{"formula": "insertion reaction W(CH3)6 + SiF2 → W(SiF2CH3)(CH3)5 in the gas phase", "xc": "transition-state theory with Eckart tunneling on ωB97M-V//ωB97X-D3(BJ) (ωB97X-V for some structures)", "remark": "this method missed its lab check on rates; overstated, as the saddle lies below the reactants; may be far slower at low pressure", "common logarithm of the limiting high-pressure reaction probability per collision at 100 °C": -6.0, "common logarithm of the limiting high-pressure reaction probability per collision at 200 °C": -5.9, "common logarithm of the limiting high-pressure reaction probability per collision at 300 °C": -5.9, "common logarithm of the limiting high-pressure reaction probability per collision at 400 °C": -5.8}
{"formula": "gas-phase formation of Sn(HCOO)(CH3)3 and CH4 from Sn(CH3)4 and HCOOH by protonolysis", "xc": "transition-state theory with Eckart tunneling on ωB97M-V//ωB97X-D3(BJ)", "remark": "this method missed its lab check on rates", "common logarithm of the limiting high-pressure reaction probability per collision at 100 °C": -18.9, "common logarithm of the limiting high-pressure reaction probability per collision at 200 °C": -16.0, "common logarithm of the limiting high-pressure reaction probability per collision at 300 °C": -14.0, "common logarithm of the limiting high-pressure reaction probability per collision at 400 °C": -12.6}
{"formula": "Ga(C2H5)3 + CH3 → Ga(CH3CH)(C2H5)2 + CH4 (abstraction, gas phase)", "xc": "transition-state theory with Eckart tunneling on ωB97M-V//ωB97X-D3(BJ)", "common logarithm of the limiting high-pressure reaction probability per collision at 100 °C": -8.2, "common logarithm of the limiting high-pressure reaction probability per collision at 200 °C": -7.3, "common logarithm of the limiting high-pressure reaction probability per collision at 300 °C": -6.7, "common logarithm of the limiting high-pressure reaction probability per collision at 400 °C": -6.2}
{"formula": "gas-phase protolysis Mo(CH2CHCH2)Cp(CO)2 + CH3CH(CH3)OH → Mo(CH3CH(CH3)O)Cp(CO)2 + CH3CHCH2", "xc": "transition-state theory with Eckart tunneling on ωB97M-V//ωB97X-D3(BJ)", "remark": "this method missed its lab check on rates", "common logarithm of the limiting high-pressure reaction probability per collision at 100 °C": -18.9, "common logarithm of the limiting high-pressure reaction probability per collision at 200 °C": -16.3, "common logarithm of the limiting high-pressure reaction probability per collision at 300 °C": -14.6, "common logarithm of the limiting high-pressure reaction probability per collision at 400 °C": -13.4}
{"formula": "gas-phase oxidative addition of CH3OH to the acetylacetonate complex Rh(C2H4)2(acac), yielding RhH(C2H4)2(CH3O)(acac)", "case": "acac: acetylacetonate", "xc": "transition-state theory with Eckart tunneling on ωB97M-V//ωB97X-D3(BJ)", "remark": "this method missed its lab check on rates; may be far slower at low pressure", "common logarithm of the limiting high-pressure reaction probability per collision at 100 °C": -27.6, "common logarithm of the limiting high-pressure reaction probability per collision at 200 °C": -23.0, "common logarithm of the limiting high-pressure reaction probability per collision at 300 °C": -19.9, "common logarithm of the limiting high-pressure reaction probability per collision at 400 °C": -17.6}
{"formula": "gas-phase oxidative addition Pt(acac)2 + N2H4 → Pt(acac)2(NH2)2", "case": "acac: acetylacetonate", "xc": "transition-state theory with Eckart tunneling on ωB97M-V//ωB97X-D3(BJ)", "remark": "this method missed its lab check on rates; spin-contaminated; may be far slower at low pressure", "common logarithm of the limiting high-pressure reaction probability per collision at 100 °C": -38.3, "common logarithm of the limiting high-pressure reaction probability per collision at 200 °C": -31.1, "common logarithm of the limiting high-pressure reaction probability per collision at 300 °C": -26.4, "common logarithm of the limiting high-pressure reaction probability per collision at 400 °C": -23.1}
{"formula": "oxidative addition reaction Pt(PF3)3 + HI → PtHI(PF3)3 in the gas phase", "xc": "transition-state theory with Eckart tunneling on ωB97M-V//ωB97X-D3(BJ)", "remark": "this method missed its lab check on rates; a lower saddle may exist; part of the path wasn't followed, so the barrier may be higher; overstated, as the saddle lies below the reactants; may be far slower at low pressure", "common logarithm of the limiting high-pressure reaction probability per collision at 100 °C": -2.0, "common logarithm of the limiting high-pressure reaction probability per collision at 200 °C": -2.3, "common logarithm of the limiting high-pressure reaction probability per collision at 300 °C": -2.6, "common logarithm of the limiting high-pressure reaction probability per collision at 400 °C": -2.7}
{"formula": "exchange reaction Ti(CH3)2I2(g) + Al(CH3)3(g) → Ti(CH3)3I(g) + Al(CH3)2I(g)", "xc": "transition-state theory with Eckart tunneling on ωB97M-V//ωB97X-D3(BJ)", "remark": "not checked against measurements; a lower saddle may exist; part of the path wasn't followed, so the barrier may be higher", "common logarithm of the limiting high-pressure reaction probability per collision at 100 °C": -9.4, "common logarithm of the limiting high-pressure reaction probability per collision at 200 °C": -8.7, "common logarithm of the limiting high-pressure reaction probability per collision at 300 °C": -8.3, "common logarithm of the limiting high-pressure reaction probability per collision at 400 °C": -7.9}